formula	case	functional	¹³C isotropic hyperfine parameter a_iso [MHz]	dipolar part of the ¹³C hyperfine interaction, (A∥ − A_iso)/2 [MHz]	atomic spin population (Voronoi partitioning) [electrons]	l = 0 projected spin population in the atom's PAW sphere [electrons]	spin-up minus spin-down p occupation in the atom's PAW sphere [electrons]
4H-SiC	complex of phosphorus substituting for silicon and a missing silicon atom, 4H polytype, charge -1, spin 1, on the hexagonal site of Si and the quasi-cubic site of Si, about Cs symmetry, nucleus: C with 3 Si at 1.82 to 1.83 Å, with the most spin, mean of 2 alike	hybrid DFT (HSE06)	61.4	24.9	0.573	0.027	0.286